Calculations on Sn on Ga's site near the interface of amorphous SiO2 on β-Ga2O3(-201) (at a depth of 2.6 Å inside the β-Ga2O3, measured from interface 1) with r2SCAN (remark: one site in one model; shallow levels aren't counted) yield a stable charge across the gap of β-Ga2O3 of 1 e.